Simulation summary

PtSe₂/Ga₂Se₃ heterobilayer with polar α-In₂Se₃-type Ga₂Se₃, 1×1 cell on a 1×1 polar layer, mismatch taken up by the polar layer, as its dipole flips from pointing away from PtSe₂ to pointing at it / r²SCAN+rVV10 (remark: not checked against measurements) / energy difference per unit area (final minus initial): 1.21 meV/Å^2 / change in the vacuum-to-vacuum electrostatic potential difference, Δ(φ_above − φ_below): 2.568 V / variation of the valence band offset (VBO), taken as the edge of PtSe₂ minus that of the polar layer: -1.274 eV / change in the mean on-site electrostatic potential of PtSe₂ referenced to that of the polar layer: 1.237 V
heterostructure of monolayer HfSe₂ on polar monolayer CuInP₂Se₆, √3×√3 on 1×1 cells, rotated by 30°, the polar layer strained to fit, as the polar layer's dipole switches from away from HfSe2 to toward it / rev-vdW-DF2 (remark: not checked against measurements) / energy difference per unit area (final minus initial): -0.50 meV/Å^2 / change in the vacuum-to-vacuum electrostatic potential difference, Δ(φ_above − φ_below): 0.578 V / ΔCBO (HfSe₂ CBM − polar-layer CBM): -0.298 eV / change in the mean on-site electrostatic potential of HfSe₂ referenced to that of the polar layer: 0.266 V